First-principles data

Crystal & Case & Theory & Remark & Result \\
\hline
Ge(100)-(2×1), with one H on each dimer atom & etch step (*Ge)2GeI2 + I(g) → (*Ge)GeI3 + *Ge• (I• breaking the Ge-Ge back bond; once the site has reacted with 1 HI), 1.28 nm² cell & r2SCAN+rVV10 & without the halogen atom's spin-orbit coupling & ZPE contribution to the adsorption energy of the unreacted adsorbed state 0.01 eV; zero-point contribution to the reaction energy, referenced to the separated reactants and taken to the product 0.01 eV \\
Si(111), with one Cl on each top Si atom & etch step F(g) → F (on the site's own Si), with none of the surface's bonds parted (the first reaction of F• near the Si-Si back bond of (*Si)3SiCl), 1.15 nm² cell & r2SCAN+rVV10 & the gas has taken charge in one state, which semilocal DFT tends to put too low & ZPE contribution to the adsorption energy of the unreacted adsorbed state 0.01 eV \\
SnO2 (rutile, P4₂/mnm, clean (110) surface) & ligand transfer O* + MoF6 → O-MoF5* + F*, which hands F to a top Sn atom (originally bonded to 5 O), A = 1.29 nm² per surface cell & r2SCAN+rVV10 & sensitive to the slab's thickness & ZPE contribution to the adsorption energy of the unreacted adsorbed state 0.06 eV; zero-point contribution to the reaction energy, referenced to the separated reactants and taken to the product 0.02 eV \\
alpha-cristobalite SiO2 (101) surface bearing 4.9 F per square nanometre & ligand transfer F* + Zn(acac)2 → acac* + ZnF(acac), which hands acac to a top Si atom (originally bonded to 3 O and 1 F), A = 1.63 nm² per surface cell & r2SCAN+rVV10 & - & ZPE contribution to the adsorption energy of the unreacted adsorbed state 0 eV; difference in zero-point vibrational energy between the separated products and the separated reactants -0.01 eV \\
LiF(100) & ligand transfer F* + Zn(C2H5)2 → C2H5* + ZnF(C2H5), which hands C2H5 to a top Li atom (originally bonded to 5 F), 1.18 nm² cell & r2SCAN+rVV10 & - & ZPE contribution to the adsorption energy of the unreacted adsorbed state 0 eV; difference in zero-point vibrational energy between the separated products and the separated reactants -0.04 eV \\
TiN(111), with a full layer of NH in the places of the next N & reaction N-H* + Hf(NEtMe)4 → N-Hf(NEtMe)3* + HNEtMe (first ligand exchange), lateral cell area of 0.93 nm² & r2SCAN+rVV10 & - & change in the pre-reaction adsorption energy on including ZPE 0.00 eV; zero-point vibrational contribution to the energy of reaction, from isolated reactants to isolated products 0.05 eV \\
(-111) surface of monoclinic ZrO2, hydroxylated with 4.5 bridging OH per nm² & reaction O-H* + Zr(OtBu)4 → O-Zr(OtBu)3* + tBuOH (first ligand exchange), lateral cell size 1.33 nm² & r2SCAN+rVV10 & includes a rearrangement of the surface & vibrational zero-point contribution to the adsorption energy ΔE_ads in the pre-reaction complex -0.03 eV \\
bare In0.5Ga0.5As(110) & etch step *GaBr2 + HBr(g) → *GaBr2-Br + H (on 1 As), where Br is shared with In (HBr splitting its H-Br bond; once the site has reacted with 2 HBr), 1.46 nm² cell & r2SCAN+rVV10 & the alloy is an ordered stand-in & ZPE(adsorbed reactant state) − ZPE(separated reactants) 0.04 eV; vibrational zero-point correction to the product energy with respect to the infinitely separated reactants 0.05 eV \\
hydroxylated hexagonal La2O3(0001), with 10.0 OH per nm² & reaction OH* + H2S → SH* + H2O (surface group's replacement), 1.20 nm² cell & r2SCAN+rVV10 & - & change in the pre-reaction adsorption energy on including ZPE 0.06 eV \\
(110)-oriented MgF2 surface & ligand transfer F* + In(CH3)3 → CH3* + InF(CH3)2, which hands CH3 to a top Mg atom (originally bonded to 5 F), A = 1.58 nm² per surface cell & r2SCAN+rVV10 & - & ZPE contribution to the adsorption energy of the unreacted adsorbed state 0.01 eV \\